{"compound": "interstitial B segregated to the B20 CoSi(001)/TiN(111) interface with Ti termination of the TiN", "system": "one solute per 1.15 nm² of interface, lattice-matched at 6:15 surface cells with a 0° twist, mismatch strain of 1.5% and -2.4% taken up by TiN", "method": "RPBE", "remark": "the same calculation in r2SCAN missed its lab check; an idealized interface, with no sites tried inside the TiN; the interface was relaxed in a higher electronic state; the conductor would break within itself first", "change in ideal work of separation per segregant atom, Rice-Wang thermodynamic model, segregant on the TiN fracture surface (negative if embrittling) [eV]": 0.68}
{"compound": "amorphous Zn2SiO4", "system": "reaction Zn-O + H2O → Zn-OH + H-O of one molecule with one Zn-O bond, at one 2.09 Å bond picked for a low product, with the attacked Zn bonded to 4 O, and the leaving O to 1 Si and 2 Zn at angles of 97° and 137° to the bond", "method": "PBE0-D3(BJ) on r2SCAN+rVV10 geometries", "remark": "the same calculation in r2SCAN+rVV10 missed its lab check on reaction energies; a learned potential made the glass; other bonds change too; the search is unsure in glasses with a metal; includes a settling of the glass itself", "energy of reaction from the separated gas molecule and glass, negative when energetically favored [eV]": -1.48}
{"compound": "monoclinic indium gallium zinc oxide (InGaZnO4)", "space_group": "P2/m, #10", "system": "nearest-neighbor F_i–Al_Zn pair, row-ordered Ga/Zn, charge state 0", "method": "r2SCAN meta-GGA", "Bader charge of one O atom 1.8 Å from the defect center [e]": -1.42, "Bader charge of one O atom 1.9 Å from the defect center [e]": -1.42, "Bader charge of one O atom 2.1 Å from the defect center [e]": -1.39, "Bader charge of one O atom 2.4 Å from the defect center [e]": -1.35, "Bader charge of one Zn atom 2.6 Å from the defect center [e]": 1.38, "Bader charge of one Ga atom 2.7 Å from the defect center [e]": 1.95}
{"compound": "β-trisilicon tetranitride", "system": "B_i, in the q = +1 charge state", "method": "r2SCAN meta-GGA", "nearest-neighbor B–N distance [Å]": 1.45, "B–N stretching force constant for the nearest N atom [eV/Å²]": 20.1, "B–N distance (2nd to 3rd nearest N atoms) [Å]": 1.55, "bond-stretching force constant between boron and each of its 2nd to 3rd closest nitrogen atoms [eV/Å²]": 8.3, "nearest-neighbor B–Si distance [Å]": 2.32, "B–Si stretching force constant for the nearest Si atom [eV/Å²]": 6.3}
{"compound": "gaseous Si(OMe)3(OPh)", "system": "name: trimethoxy(phenoxy)silane", "method": "PBE0-D3(BJ)//ωB97X-D3(BJ)", "remark": "not checked against measurements", "IE_v [eV]": 8.31, "IP_ad [eV]": 7.82}
{"compound": "gas-phase ion-pair formation e⁻ + HiPr-amd → iPr-amd⁺ (rearranged) + H⁻ + e⁻", "system": "parent molecule: N,N'-diisopropylacetamidine", "method": "B2GP-PLYP-D3(BJ)//ωB97X-D3(BJ)", "remark": "not checked against measurements", "thermochemical threshold Eth(0 K) [eV]": 8.97}
{"compound": "cubic diamond (carbon)", "system": "Co_i, atoms exchanged with reservoirs of the pure elements", "method": "HSE06 hybrid DFT", "remark": "a lower state may be missing; a hybrid suits this metal reservoir poorly; not checked against measurements", "formation energy with the Fermi level at midgap [eV]": 14.83, "q minimizing the formation energy E_f(q) at EF = Eg/2 above the VBM [e]": 0.00, "formation energy at the VBM for charge state +1 [eV]": 12.92, "formation energy at the VBM for charge state 0 [eV]": 14.83, "formation energy at the VBM for charge state -1 [eV]": 17.77}
{"compound": "NO adsorbed on a free-standing hexagonal BN monolayer", "system": "0.74 intact molecules per nm²", "method": "r2SCAN+rVV10", "smallest interatomic distance between non-bonded adsorbate N and surface B atoms [Å]": 3.01, "maximum adsorption-induced N–O bond length change [Å]": 0.003}
{"compound": "Mo(110) surface with a 1/2 ML (2×1) oxygen overlayer in threefold sites", "system": "surface Mo atom (bonded to H, O and 10 Mo, and to S of the adsorbate; 1.1 Å below the adsorbate-free surface's top heavy atom) beside reacted BuSH (split into C4H9S (on Mo) and H (on Mo)), adsorbed at an areal density of 0.89/nm²", "method": "r2SCAN+rVV10", "remark": "other products may be lower", "length of the Mo–H bond [Å]": 1.84, "length of the Mo–O bond [Å]": 2.13, "d_min(Mo–Mo) [Å]": 2.65, "upper end of the Mo–Mo bond-length range [Å]": 3.25, "substrate–adsorbate bond distance d(Mo–S) [Å]": 2.43}
{"compound": "(111) surface of silicon with one H atop every top-layer Si atom", "system": "etch step (*Si)SiCl3 → *SiCl + SiCl2(g) (SiCl2 leaving; once the site has reacted with 2 HCl), surface unit cell of 1.15 nm²", "method": "r2SCAN+rVV10", "remark": "not checked against measurements", "ΔE_rxn (to adsorbed products) [eV]": 1.48}
{"compound": "interstitial H in a non-crystalline In-Ga-Zn mixed oxide (In:Ga:Zn = 1:2:1 by moles of metal)", "system": "-1 charge state, H–In bond length 1.70 Å, shortest H···O distance 2.17 Å", "method": "r2SCAN meta-GGA", "remark": "a learned potential made the glass; this method's wavenumbers just missed their lab check", "frequency of the highest harmonic H mode [cm-1]": 1872, "Bader charge of H [e]": -0.31}
{"compound": "SiCl3F adsorbed on δ-Ni2Si(100) (b < a < c setting) with Ni termination", "method": "rev-vdW-DF2", "remark": "this method missed its lab check", "chemisorption or physisorption energy (negative if bound) [eV]": -0.89, "formation energy relative to HF(g), SiH4(g), HCl(g) and H2(g) [eV]": -4.52}